## orthorhombic titanium orthosilicate [Cmmm], -1% isotropic strain within the (001) plane
HSE06 hybrid DFT results
theoretical band gap: 2.67 eV